DFT results

Compound, Symmetry, System, measured, Theory, Result
(001) Ca2Co4Ge3P surface, #99, -, -, r2SCAN+rVV10, surface energy 1.4 J/m²
aluminum zirconium nitride AlZr6N4, #63, -, -, r2SCAN+rVV10, net magnetic moment 0.0 μB per atom
ZnIn, P63/mmc, -, -, DFT-r2SCAN, shear modulus 20 GPa; Young's modulus 54 GPa
strontium zinc oxide Sr3ZnO, #221, -, -, DFT-r2SCAN, shear modulus 16 GPa; Young's modulus 43 GPa
Ca2GeVO6, #14, -, -, r2SCAN+U, density 4.70 g/cm³; energy above competing phases 60 meV/atom
Bi3SbO7, #63, carriers: both, -, "HSE06 with spin-orbit coupling where it matters, at 300 K", density-of-states mass of the electrons in HSE06 3.10 mₑ; density-of-states mass of the holes in HSE06 3.56 mₑ
CsSbS2, #14, -, -, DFT-r2SCAN, net magnetic moment 0.0 μB per atom
CoGe2, Fm-3m, -, -, DFT-r2SCAN, shear modulus 41 GPa; Young's modulus 112 GPa
BaBS3, #14, -, -, DFT-r2SCAN, electronic permittivity by r2SCAN 4.16
GST-124 (GeSb2Te4), #160, -, "GeSb2Te4 (stable, layered, R-3m): density = 6.467 g/cm³ (calculated from lattice parameters)", vdW-DF-cx, density 6.47 g/cm³; energy above competing phases 12 meV/atom
(112) ZnAlSbTe surface, #25, -, -, DFT-r2SCAN, surface energy 0.5 J/m²
hafnium nickel telluride Hf6NiTe2, #189, "(10-10) facet, ISPIN = 1", -, DFT-r2SCAN, surface energy 1.3 J/m²